1. NaMn3Fe4O12 (Im-3): PBE+U ΔE_f -1.7 eV atom⁻¹
2. AgSn2 (P6/mmm): PET-OMAD-S (machine-learned potential) ΔE_f 0.2 eV atom⁻¹
3. CdPbSSe (Pmm2): PET-MAD-S 1.6 (machine-learned potential) ΔE_f -0.6 eV atom⁻¹
4. ScZn3C2 (P6/mmm): GGA-PBEsol ΔE_f 0.7 eV atom⁻¹
5. Co2Mn (I4/mcm): PET-OMat-S (machine-learned potential) ΔE_f 0.3 eV atom⁻¹
6. CaRuN2 (R3m): GGA-PBE (remark: doubtful: it includes the strain energy of another functional's geometry) ΔE_f 0.0 eV atom⁻¹
7. Ca4Co4GeSi2 (Cmcm): GGA-PBE ΔE_f -0.4 eV atom⁻¹
8. HfReS2Se2 (P-6m2): LDA ΔE_f -0.7 eV atom⁻¹
9. SnCl5, 2D sheet: LDA ΔE_f -0.5 eV atom⁻¹
10. Zr5Al2C3 (R-3m): r²SCAN (remark: doubtful: it includes the strain energy of another functional's geometry) ΔE_f -0.8 eV atom⁻¹
11. CsHgBr3 (P63/mmc): LDA (remark: doubtful: it includes the strain energy of another functional's geometry) ΔE_f -1.3 eV atom⁻¹
12. SmYAu2Bi4 (P4mm): GGA-PBEsol ΔE_f -0.6 eV atom⁻¹
13. Mn3Ru3In2C2 (P4mm): MACE-MPA-0 (machine-learned potential) ΔE_f 0.0 eV atom⁻¹
14. RuRhTi2 (P4/mmm): GGA-PBE ΔE_f -0.7 eV atom⁻¹
15. Ta2WGe3 (Cmcm): PET-OMat-S (machine-learned potential) ΔE_f 0.3 eV atom⁻¹
16. PbGe (F-43m): GGA-PBEsol ΔE_f 0.3 eV atom⁻¹